Computed values

Q: What does DFT (PBEsol) give for a neutral Fe-on-Ni antisite (site 4 of 5) in MoFeNi14 (P4/mmm) (32-atom cell)?
A: The mean outward shift of the defect site's first shell of neighbours is -0.002 Å and the largest shift of a host atom is 0.009 Å.